DFT results

GGA-PBEsol predicts that LaCePt2In6 (Amm2) has a density of 9.499 g cm⁻³, an average nearest-neighbor distance ⟨dNN⟩ of 2.788 Å, a lattice parameter a of 6.218 Å, a cell length b of 6.215 Å, a cell length c of 12.29 Å and a mean separation ⟨d⟩ between lanthanum and its 12 closest neighbors of 3.427 Å.